* Al substituting for Si at the coincidence interface of C54 TiSi2(001) with Si-terminated 3C-SiC(111), one solute atom per 0.59 nm², matched at 3:7 surface cells, rotated by 10.7°, SiC strained by 1.6% and 1%, with a the shortest axis and c the longest: r²SCAN (remark: not checked against measurements; an idealized interface, with no sites tried inside the SiC; includes a transfer of charge that parted faces wouldn't have) free-surface segregation energy from a substitutional site in bulk TiSi2 (negative if bound) (solute on the SiC fracture surface) -1.08 eV
* Si substituting for Ti at the coincidence interface of C54 TiSi2(001) with Ru(0001), one antisite atom per 0.79 nm², matched at 1:3 surface cells, rotated by 29.9°, Ru strained by 2% and 1.4%, with a the shortest axis and c the longest: r²SCAN (remark: not checked against measurements; an idealized interface, with no sites tried inside the Ru; the conductor would break within itself first) free-surface segregation energy from a substitutional site in bulk TiSi2 (negative if bound) (antisite atom on the TiSi2 fracture surface) -3.43 eV